1. KCuNiF6 (P4/nmm), (101) surface plane: r2SCAN+U E_vac − E_VBM 8.38 eV
2. VBO4 (C2221), (110) surface: r2SCAN E_vac − E_VBM 8.68 eV
3. manganous oxide (C2/c), (20-1) surface plane: r2SCAN E_vac − E_VBM 3.65 eV
4. Sr2HfS4 (Pbam), (111) surface plane: r2SCAN+rVV10 E_vac − E_VBM 4.72 eV
5. Ba2SbI (R-3m), (0001) surface plane: r2SCAN E_vac − E_VBM 4.29 eV
6. RhPS (Pca21), (010) surface: r2SCAN+rVV10 E_vac − E_VBM 5.68 eV
7. Sr2CoN2 (I4/mmm), (110) surface: r2SCAN E_vac − E_VBM 3.52 eV
8. Cs2SiP2 (Ibam), (010) surface plane: r2SCAN E_vac − E_VBM 1.89 eV
9. Rb2W2O3(O2)4·3H2O (P-1), (01-1) surface: r2SCAN E_vac − E_VBM 5.69 eV
10. NaAlGe3O8 (R-3m), (10-14) surface: r2SCAN E_vac − E_VBM 6.38 eV
11. HfTaN3 (Pnma), (121) surface plane: r2SCAN E_vac − E_VBM 5.89 eV
12. TeS (P3121), (10-10) surface plane: r2SCAN+D4 E_vac − E_VBM 5.19 eV
13. C26H26O2N10S14 (P-1), (011) surface plane: r2SCAN+D4 E_vac − E_VBM 4.23 eV
14. foordite tin niobate, (100) surface plane: r2SCAN E_vac − E_VBM 5.45 eV
15. As4Te4 (P21/c), (120) surface plane: r2SCAN E_vac − E_VBM 4.84 eV
16. SrMnO2 (Pna21), (210) surface plane: r2SCAN E_vac − E_VBM 2.45 eV